Simulation summary

* Al₅Co₂Hf (I4/mmm, No. 139): PET-OMat-S (machine-learned potential) (remark: without LO-TO splitting) highest zone-center phonon frequency 377 cm⁻¹
* Ru₈Cr (I4/mmm, No. 139): HSE03 lowest optical phonon at the zone centre (negative if imaginary) 109.7 cm⁻¹
* ZnCu₆Ni (P4/mmm, No. 123): r2SCAN meta-GGA density of states within about 0.2 eV of the Fermi level 0.343 states/eV per atom
* NiPd₂Cr (I4̄m2, No. 119): DFT (PBEsol) volume 13.0 Å³ per atom